[PBEsol+D3(BJ)] AgSrTeCl in P4/nmm, tetragonal: volume per atom = 24.1 A^3/atom
[HSE06] ordered Na0.5K2.5P in P3m1, trigonal: computed energy band gap = 0.76 eV